DFT results

HSEsol run on tetragonal Pt4Ni5 (100) (I4/mmm), 7.8 Å film (remark: doubtful: the cells may be in different spin or electronic states, so their differences needn't come from the stated change) finished: density of electronic states g(E) within roughly 0.2 eV on either side of the Fermi level = 0.260 states/eV per atom, spin polarisation of the electronic states near the Fermi level = -17.98 %, maximum site-projected spin moment = 1.289 μB
LAK run on trigonal K2BaTa3O9 (P-3m1) finished: density of electronic states g(E) within roughly 0.4 eV on either side of the Fermi level = 0.152 states/eV per atom
WC run on orthorhombic Li2O (001) (Pnma), 8.7 Å film finished: EA = 1.08 eV
PET-MAD-S 1.6 (machine-learned potential) run on tetragonal Sc2ZrZn (P4/mmm), neutral Sc-on-Zr antisite (Sc_Zr), 32-atom cell, from the pure elements finished: energy of formation = 0.11 eV
SevenNet-l3i5 (machine-learned potential) run on tetragonal MnAu2Ag (100) (I-4m2), 4.0 Å film finished: surface energy per unit area = 0.96 J/m^2
SevenNet-l3i5 (machine-learned potential) run on tetragonal Pd6AuAg (P4/mmm), Cu atom occupying a Pd lattice site (Cu_Pd) (next to 4 Ag and 8 Pd), 1 in 24 finished: substitutional energy = -0.22 eV
HSE06+D3(BJ) run on 1T-ZrTe2 (P-3m1) finished: density of electronic states g(E) within roughly 0.4 eV on either side of the Fermi level = 0.217 states/eV per atom
HSE03 run on monoclinic CoCuAl (P2_1/m) finished: calculated bandgap = 0.00 eV